DFT results

Calculations on Sn incorporated on the Ga sublattice in wurtzite GaN (No. 186) (1 out of 18) with DFT-PBEsol yield a calculated largest E_g near the Fermi energy of 1.538 eV and a calculated energy separation between the highest filled and lowest empty states of 0.000 eV. Experimentally, undoped GaN (2H, P63mc) has a band gap of 3.4 eV. Calculations on Ge incorporated on the P sublattice (next to 3 Al and 1 Ga) in monoclinic GaAl₂PAs₂ (No. 6) (1 out of 4) with DFT-PBE yield a calculated largest E_g near the Fermi energy of 0.885 eV and a calculated energy separation between the highest filled and lowest empty states of 0.000 eV. Calculations on a neutral O vacancy (site 2 of 2) in rhombohedral ordered InGa₀.₅Al₀.₅O₃ (No. 146) (40-atom supercell) with HSE06@PBE yield a calculated largest E_g near the Fermi energy of 2.294 eV and a calculated energy separation between the highest filled and lowest empty states of 2.294 eV. Calculations on rhombohedral B₂SbAs (No. 160) with DFT-PBEsol yield a calculated largest E_g near the Fermi energy of 0.554 eV and a calculated energy separation between the highest filled and lowest empty states of 0.554 eV. With PBE0@PBE, we obtain for tetragonal ordered Sn₀.₀₆₂₅Ge₀.₀₆₂₅Si₀.₈₇₅ (No. 111) a calculated largest E_g near the Fermi energy of 1.442 eV and a calculated energy separation between the highest filled and lowest empty states of 1.442 eV. Calculations on rocksalt LiF with PW91 yield a calculated largest E_g near the Fermi energy of 9.355 eV and a calculated energy separation between the highest filled and lowest empty states of 9.355 eV. As measured, it has a band gap of 13.6 eV (direct). Calculations on a neutral Re vacancy in rhombohedral ReAg₂Cl₆ (No. 148) (36-atom supercell) with DFT-HSE06 yield a calculated largest E_g near the Fermi energy of 0.859 eV, a calculated energy separation between the highest filled and lowest empty states of 0.356 eV, a total spin magnetic moment of the cell of 5 μB and a maximum site-projected spin moment of 1.356 μB. Calculations on O substituting for N (next to 3 Ge) in Ge3Si3N8 (P-6) (1 in 16) with vdW-DF-cx yield a calculated largest E_g near the Fermi energy of 2.365 eV and a calculated energy separation between the highest filled and lowest empty states of 0.000 eV. Calculations on a neutral Sb vacancy (site 2 of 2) in trigonal Al₃As₂Sb (No. 156) (36-atom supercell) with PBE0 yield a calculated largest E_g near the Fermi energy of 0.805 eV, a calculated energy separation between the highest filled and lowest empty states of 0.226 eV and a maximum site-projected spin moment of 0.064 μB. Calculations on Si incorporated on the Sb sublattice (next to 4 Al) in tetragonal GaAl₂Sb₃ (No. 119) (1 out of 15) with DFT-PBEsol yield a calculated largest E_g near the Fermi energy of 0.672 eV and a calculated energy separation between the highest filled and lowest empty states of 0.000 eV. Calculations on trigonal Cd₂HgS₂Se (No. 156) with HSE06@PBE yield a calculated largest E_g near the Fermi energy of 0.971 eV and a calculated energy separation between the highest filled and lowest empty states of 0.971 eV. Calculations on orthorhombic KMgP (No. 67) (-4.5% biaxial strain in the (110) plane, indexed on the ordered cell) with DFT-r2SCAN yield a calculated largest E_g near the Fermi energy of 2.349 eV and a calculated energy separation between the highest filled and lowest empty states of 2.349 eV.